Formula & Symmetry & experimental value & Method & Result \\
\hline
Mg2SiO4 & P-3m1 & Mg2SiO4 (forsterite, Pnma): formation enthalpy = -2178 kJ/mol (298 K) & MACE-MPA-0 (machine-learned potential) & formation energy per atom -2.90 eV per atom \\
SiI$_3$ & R$\bar{3}$, No. 148 & - & GW (G0W0@r2SCAN) & calculated band gap 5.14 eV \\